DFT results

r2SCAN meta-GGA predicts that Cu6La4CaS10 (P-1, no. 2) (remark: without LO-TO splitting) has a highest Γ-point phonon frequency of 331 cm^-1. r2SCAN meta-GGA predicts that ZrF4 (C2/c) has a theoretical energy gap of 5.47 eV. r2SCAN meta-GGA predicts that pyrite-type zinc peroxide (at 600 K) has a percentage ratio of third-order to harmonic forces under classical thermal sampling of 26, a percentage share of four-phonon interactions in the scattering of heat-conducting phonons of 11 and an off-diagonal contribution to lattice thermal conductivity in percent of 10. r2SCAN meta-GGA gives SmKP2S6 (P21, no. 4) (at 300 K) a lattice thermal conductivity κL in the a direction of 1.3 W/m-K, a lattice thermal conductivity κl in the b direction of 1.4 W/m-K and a c-axis lattice thermal conductivity of 0.56 W/m-K.